DFT results

| formula | space group | functional | remark | formation energy [eV per atom] |
|---|---|---|---|---|
| Mg2SnBeSe4 | C2/m | PBEsol | - | -0.71 |
| tetragonal Ta-Ag compound TaAg | P4/mmm | HSE06 | - | 0.45 |
| Ni2HfGe2 | I4/mmm | RPA@r2SCAN | - | -0.44 |
| trigonal Co-Fe-Pt compound Co$_3$Fe$_2$Pt | P3m1 | OFR2 | doubtful: it includes the strain energy of another functional's geometry | 0.06 |
| trigonal cesium zinc bismuth bromide (CsZnBiBr$_6$) | P$\bar{3}$1c | TM | doubtful: it includes the strain energy of another functional's geometry | -1.19 |
| tetragonal PbSiN$_2$ | I$\bar{4}$2d | SCAN+rVV10 | - | -0.49 |
| trigonal SnGeSi | P$\bar{3}$m1 | SevenNet-l3i5 (machine-learned potential) | - | 0.09 |
| monoclinic PbMoSe$_3$Te | Pm | SOGGA | doubtful: it includes the strain energy of another functional's geometry | -0.14 |
| orthorhombic lanthanum yttrium bismuth antimonide (La$_3$YBiSb$_3$) | Amm2 | r2SCAN | - | -1.44 |
| hexagonal Sc$_2$AsSb | P6$_3$/mmc | AM05 | - | -1.17 |
| Y2TaNbO8 | P2 | MACE-MPA-0+D3(BJ) (machine-learned potential) | - | -3.40 |
| GdPdSn2 | P4/nmm | optPBE-vdW | doubtful: it includes the strain energy of another functional's geometry | -0.64 |
| trigonal ReMo$_3$S$_7$Se | P3m1 | HSE06+D3(BJ) | - | -0.87 |
| trigonal zirconium chromium indium carbide (Zr$_3$CrIn$_2$C$_2$) | P3m1 | SevenNet-l3i5 (machine-learned potential) | - | -0.50 |
| GaAl2Te3 | C2/m | rev-vdW-DF2 | - | -0.37 |
| tetragonal Rh-In-Al compound Rh$_4$InAl$_3$ | P4/mmm | PET-OMAD-S (machine-learned potential) | - | -0.88 |
| tetragonal tantalum arsenide (Ta$_3$As$_2$) | P4/m | SevenNet-l3i5 (machine-learned potential) | - | -0.40 |
| rhombohedral zinc lead hydride (ZnPbH$_6$) | R$\bar{3}$m | vdW-DF-cx | doubtful: it includes the strain energy of another functional's geometry | 0.52 |
| BaHfV2O8 | P-3m1 | SCAN | - | -3.18 |
| monoclinic C$_2$N$_4$O$_4$Te$_3$ | C2/c | rVV10 | - | 0.35 |
| tetragonal Ru-Ni-Al compound RuNi$_3$Al$_4$ | P4/mmm | r2SCAN | - | -0.72 |
| ZrTi2Si3 | I4/mmm | r2SCAN | - | -0.39 |
| monoclinic CdHgZn$_8$Se$_6$Te$_4$ | C2 | PET-OMat-S (machine-learned potential) | - | -0.54 |
| cubic Mg-Pt-Ni-In compound MgPtNiIn | F$\bar{4}$3m | rSCAN | - | -0.48 |